First-principles data

Compound	Symmetry	Case	Theory	Result
monoclinic AlBi2Ga	Cm	-	GGA-PBEsol	density 6.700 g/cm³; mean distance to the nearest neighbour 2.743 Å
tetragonal CoFe8MnPd2	I4mm	-	r²SCAN	density 8.523 g/cm³; mean distance to the nearest neighbour 2.493 Å; lattice constant a 4.056 Å; lattice constant c 18.32 Å; mean distance from the Fe site to its 12 nearest neighbours 2.622 Å
orthorhombic Ag2Se3	Immm	-	r²SCAN	density 6.630 g/cm³; mean distance to the nearest neighbour 2.653 Å; lattice constant a 2.941 Å; lattice constant b 8.508 Å; lattice constant c 9.062 Å; mean distance from the Se site to its first shell of neighbours 2.742 Å
Cu5Sn	Cmmm	-	GGA-PBEsol	density 9.289 g/cm³; mean distance to the nearest neighbour 2.551 Å; lattice constant a 3.827 Å; lattice constant b 10.70 Å; lattice constant c 3.810 Å; mean distance from the Cu site to its 12 nearest neighbours 2.636 Å
cubic Se2Te	Pa-3	-	r²SCAN+D3(BJ)	density 5.929 g/cm³; mean distance to the nearest neighbour 2.797 Å; lattice constant a 6.839 Å; shortest distance from Te to another atom 2.797 Å
tetragonal Al2Ga2N5Sc	I-4m2	0% unlike-species pairs, Imm2 ordering	HSE	density 4.436 g/cm³; mean distance to the nearest neighbour 1.937 Å
monoclinic C2H6Zn	P2_1/c	-	rVV10	density 1.838 g/cm³; mean distance to the nearest neighbour 1.194 Å; lattice constant a 7.016 Å; lattice constant b 7.417 Å; lattice constant c 7.642 Å; β of the conventional cell 119.8 °
hexagonal AsAuCa	P-62m	-	r²SCAN	density 8.176 g/cm³; mean distance to the nearest neighbour 2.785 Å; lattice constant a 7.188 Å; lattice constant c 4.248 Å; shortest distance from Au to another atom 2.686 Å